Simulation summary

We ran DD-r2SCAN on Pb on Ga's site in beta-Ga2O3 (space group C2/m) (on the Ga site with 6 O neighbours at a mean 2.00 Å, net spin 1 μB at charge 0 and 0 μB at charge -1) (remark: one charge is never the lowest (negative U)) and found that its mass-weighted displacement ΔQ between the charge states (0/-1) is 2.23 amu^½ Å and its largest displacement of an atom between the charge states (0/-1) is 0.20 Å. When Au at the bcc Mo Σ19 (116)[1-10] symmetric tilt boundary (1 solute atom per 0.61 nm²) is calculated with RPBE (remark: the same calculation in r2SCAN missed its lab check), the segregation energy from a substitutional site in bulk Mo (negative if bound) (most stable site) is -1.30 eV. When an ordered monolayer of the phosphonic acid C4H11O3P (R-PO(OH)2 → RPO3H* + H*, R = butyl, H* on a surface anion) on bare AlN(10-10) is calculated with rev-vdW-DF2 (remark: this kind of calculation missed its lab check; at one density or more, protons moved, so the layer isn't quite the equation's product; at one density or more, the molecules pull a cation off the surface, and may etch it), the packing density with the lowest energy per molecule (out of 2.59, 3.24 and 4.32) is 3.24 molecules/nm². When an Sc atom dissolved interstitially in amorphous Si2N2O (charge q = +1, EF − E_VBM = Eg/2, mean of the per-cell minimum-energy sites) is calculated with DFT-r2SCAN (remark: not checked against measurements; a learned potential made the glass; the guest binds to a flaw of the glass in some cells; the glass settled further in some cells), the solution energy (against bulk Sc) is -2.04 eV and the solution energy (against a free Sc atom) is -6.05 eV.